[PET-MAD-S 1.6 (machine-learned potential)] Ti₂CSn MAX phase in P6₃/mmc, +1.6% equibiaxial strain in (0001): lowest optical phonon frequency at Γ (imaginary shown as negative) = 57.51 1/cm
[PET-OMAD-S (machine-learned potential)] Ni3Sb in P63/mmc, +1.5% biaxial strain in the (0001) plane, other dimensions held: lowest optical phonon frequency at Γ (imaginary shown as negative) = 99.55 1/cm
[DFT (PBEsol)] wurtzite AlN in P63mc, +2.25% shear strain between [1-100] and [0001]: lowest optical phonon frequency at Γ (imaginary shown as negative) = 235.3 1/cm, average electronic part of the relative permittivity = 4.567, static refractive index n(0) averaged over directions = 2.137; vs expt.: unstrained AlN (P63mc): electronic permittivity 4.6, refractive index 2.2
[SevenNet-l3i5 (machine-learned potential)] Hf1 O6 Sn1 Sr2 in I4/m: lowest optical phonon frequency at Γ (imaginary shown as negative) = -85.40 1/cm
[MACE-MPA-0 (machine-learned potential)] ordered SrHf₀.₅Zr₀.₅O₃ in I4/m: lowest optical phonon frequency at Γ (imaginary shown as negative) = -84.95 1/cm
[MACE-MPA-0 (machine-learned potential)] ordered Mg₀.₇₅Cd₀.₁₂₅Zn₀.₁₂₅Se in C2/m: lowest optical phonon frequency at Γ (imaginary shown as negative) = 49.79 1/cm
[PBEsol+D4] Ca1 O1, under biaxial strain of +3% in the (001) plane, other dimensions fixed: lowest optical phonon frequency at Γ (imaginary shown as negative) = 209.9 1/cm, average electronic part of the relative permittivity = 3.837; vs expt.: unstrained Ca1 O1 (rock-salt, Fm-3m): electronic permittivity 3.3
[DFT (r2SCAN)] cubic GdNiSb: lowest optical phonon frequency at Γ (imaginary shown as negative) = 156.1 1/cm
[DFT-LDA] NbSe2, sheet, +2.4% biaxial strain in its plane: lowest optical phonon frequency at Γ (imaginary shown as negative) = 125.5 1/cm
[PET-OMat-S (machine-learned potential)] TaCr4C5 in R-3m: lowest optical phonon frequency at Γ (imaginary shown as negative) = 55.76 1/cm
[DFT (PBEsol)] Si2 W1 in P4/mmm: lowest optical phonon frequency at Γ (imaginary shown as negative) = 206.9 1/cm
[DFT (PBEsol)] ordered Ga₀.₅Al₁.₅O₃ in R3̄, under biaxial strain of +2% in the (0001) plane, other dimensions fixed: lowest optical phonon frequency at Γ (imaginary shown as negative) = 197.6 1/cm, average electronic part of the relative permittivity = 3.445, static refractive index n(0) averaged over directions = 1.856, birefringence (n_e − n_o) = 0.011